Computed values

Compound	Symmetry	System	Method	Remark	Result
VSi2O2N3	Cmcm, No. 63	-	r²SCAN	-	E_f -1.46 eV atom⁻¹
MgCdSb4	F222, No. 22	temperature: 900, bands: hse06, carriers: electrons, doping: 19	strained cells' stresses (r2SCAN+rVV10)	-	input longitudinal modulus for the AMSET calculation 56 GPa
Zr2CS2	P-3m1, No. 164	(0001) slab	r2SCAN+rVV10	-	surface energy 0.17 J/m²
RbNaNb2Se4	P63/mmc, No. 194	-	TASK	-	calculated Eg,dir^TASK − Eg,fund^TASK 0.22 eV
Ba3Bi4	Fdd2, No. 43	temperature: 300, bands: hse06, carriers: holes, doping: 19	strained cells' levels (r2SCAN, without spin-orbit coupling)	-	hole deformation potential 1.6 eV
LiSrGa2AlN4	P42/m, No. 84	-	r2SCAN+rVV10	-	density ρ 4.91 g/cm³; energy above the convex hull of competing phases 16 meV per atom; cohesive energy (E_coh) 4.58 eV atom⁻¹
Pb2SnO6	P42/mnm, No. 136	-	HSE	-	calculated band-gap energy 1.00 eV
ScZr2N3	Immm	-	r²SCAN	-	volume per atom 11.8 Å³ per atom
KNaRuOsO6	P63mc, No. 186	-	r2SCAN+rVV10	-	maximum on-site magnetic moment 0.95 μB; saturation magnetisation μ_0M_s 0.00 T; energy by which FM order is favored over the best competing order -61 meV per magnetic atom
Be3SiAs2Se2	P-4m2, No. 115	-	r²SCAN	-	density ρ 4.16 g/cm³; energy above the convex hull of competing phases 13 meV per atom; cohesive energy (E_coh) 3.96 eV atom⁻¹
SnGeTe2	R3m	(01-15) surface	r²SCAN	-	surface energy 0.25 J/m²
L11 CoPt	R-3m, No. 166	compare: mixture	RPBE against the same mixture relaxed again	-	energy above the competing-phase mixture (RPBE) 63 meV per atom
Mg13Se7S6	R-3	-	HSE	-	calculated band-gap energy 3.12 eV
CuTcO4	Cmcm, No. 63	-	r2SCAN+U	-	calculated band-gap energy 0.82 eV
Ba2TbInSe5	Cmc21, No. 36	-	HSE	4f levels left out	calculated band-gap energy 2.03 eV
Nb4MoGaSn2	I4/mcm, No. 140	-	r2SCAN, with independent particles	-	k_film(193 nm) 2.03; film n at 193 nm 1.99; thickness needed to block 193 nm light to OD 3 52 nm